Calculated properties

Q: What does N12 give for ZnAuAg3 (P1) (remark: doubtful: it includes the strain energy of another functional's geometry)?
A: The energy relative to the Cm ordering with 100% unlike pairs is 12.49 meV atom⁻¹.

Task: estimate the TM result for Li2AgTaSeS3 (Cm) (Cm order with 50% unlike pairs) (remark: doubtful: it includes the strain energy of another functional's geometry).
Answer: energy relative to the Cm ordering with 100% unlike pairs 192.8 meV atom⁻¹